InGa2N3 (#186), neutral vacancy on the gallium sublattice (V_{Ga}) (site 1 of 2), 36-atom cell, μ_i = μ_i(pure element); PBE (remark: doubtful: it includes the strain energy of another functional's geometry); E_form: 7.40 eV
Co3NiSi8 (Pm-3m), neutral Si vacancy, 24-atom cell, from the pure elements; r2SCAN; E_form: 2.53 eV
H2NiSO5 (C2/c), neutral S-on-Ni antisite, 36-atom cell, from the pure elements; PBE; E_form: 4.15 eV
TaWSe4 (#187), neutral vacancy on the tantalum sublattice (V_{Ta}), 24-atom cell, μ_i = μ_i(pure element); PET-MAD-S 1.6 (machine-learned potential) (remark: doubtful: it includes the strain energy of another functional's geometry); E_form: 4.22 eV
β-Nb2N (P-31m), neutral N vacancy (site 1 of 2), 27-atom cell, N-rich; MACE-MPA-0 (machine-learned potential); E_form: 3.01 eV
BaO2 (#71), neutral vacancy on the oxygen sublattice (V_{O}), biaxially strained by -1.6% in the (100) plane, supercell of 24 atoms, oxygen-rich; PBE (remark: doubtful: it includes the strain energy of another functional's geometry); E_form: 0.34 eV
MoSeTe (#187), neutral vacancy on the molybdenum sublattice (V_{Mo}) (next to 6 Se), 24-atom cell, μ_i = μ_i(pure element); rev-vdW-DF2; E_form: 4.89 eV
anti-Ruddlesden-Popper Ca4Sb2O (I4/mmm), neutral Li interstitial, 35-atom cell, from the pure elements; SevenNet-0 (machine-learned potential); E_form: -0.34 eV